Zr3Te (I-4) by DFT-r2SCAN → formation energy E_f of the most favorable swap defect between two different elements 2.13 eV
AgCuZrTe3 (C2/m) by r2SCAN+rVV10 → formation energy E_f of the most favorable swap defect between two different elements 0.31 eV
chalcopyrite ZnGeP2 (I-42d) by DFT-r2SCAN → formation energy E_f of the most favorable swap defect between two different elements 1.06 eV
zircon GdVO4 by DFT-r2SCAN → formation energy E_f of the most favorable swap defect between two different elements 6.52 eV